At the DFT-PBE level, the (110) B2 YAu surface (7.6 Å film) shows an average nearest-neighbour interatomic distance of 3.039 Å, a geometric slab thickness excluding atomic radii of 5.061 Å and a minimum atomic pair distance r$_{min}$ of 2.972 Å.
According to DFT-PBE, the (11$\bar{2}$0) Ge$_4$SiC$_3$ surface (space group P3m1) (6.7 Å film) has an average nearest-neighbour interatomic distance of 1.943 Å, a geometric slab thickness excluding atomic radii of 7.105 Å and a minimum atomic pair distance r$_{min}$ of 1.326 Å.
At the DFT-PBEsol level, the (110) surface of Ru2Cu3Al5 (space group C2/m) (15.9 Å film) shows an average nearest-neighbour interatomic distance of 2.483 Å, a geometric slab thickness excluding atomic radii of 14.97 Å and a minimum atomic pair distance r$_{min}$ of 2.432 Å.
According to DFT-PBEsol, the (100) Ni$_3$Sn surface (space group Pmmn) (4.2 Å film) has an average nearest-neighbour interatomic distance of 2.486 Å, a geometric slab thickness excluding atomic radii of 2.580 Å and a minimum atomic pair distance r$_{min}$ of 2.433 Å.